First-principles data

isolated neutral La–La diatomic system, lowest electronic state found, relative to the separate atoms / scalar-relativistic ωB97M-V (remark: not checked against measurements) / pair potential V(r) at r = 1.4 Å 78.49 eV / pair potential V(r) at r = 1.5 Å 53.23 eV / pair potential V(r) at r = 1.6 Å 35.42 eV / pair potential V(r) at r = 1.8 Å 14.84 eV / pair potential V(r) at r = 2 Å 4.700 eV / pair potential V(r) at r = 2.2 Å -0.083 eV
pair of neutral Mg and Ba atoms in vacuum, lowest electronic state found, relative to the separate atoms / scalar-relativistic LDA (remark: not checked against measurements) / pair potential V(r) at r = 1.8 Å 9.478 eV / pair potential V(r) at r = 2 Å 5.350 eV / pair potential V(r) at r = 2.2 Å 3.146 eV / pair potential V(r) at r = 2.4 Å 1.914 eV / pair potential V(r) at r = 2.6 Å 1.242 eV / pair potential V(r) at r = 2.8 Å 0.693 eV
pair of neutral Ti and Rh atoms in vacuum, lowest electronic state found, relative to the separate atoms / scalar-relativistic Hartree-Fock (remark: not checked against measurements) / pair potential V(r) at r = 0.6 Å 958.8 eV / pair potential V(r) at r = 0.7 Å 536.3 eV / pair potential V(r) at r = 0.8 Å 303.6 eV / pair potential V(r) at r = 0.9 Å 178.0 eV / pair potential V(r) at r = 1 Å 107.3 eV / pair potential V(r) at r = 1.1 Å 65.65 eV
pair of neutral Li and Ni atoms in vacuum, lowest electronic state found, relative to the separate atoms / scalar-relativistic r²SCAN (remark: not checked against measurements) / pair potential V(r) at r = 0.3 Å 713.7 eV / pair potential V(r) at r = 0.35 Å 480.6 eV / pair potential V(r) at r = 0.4 Å 336.7 eV / pair potential V(r) at r = 0.45 Å 243.8 eV / pair potential V(r) at r = 0.5 Å 180.8 eV / pair potential V(r) at r = 0.6 Å 102.8 eV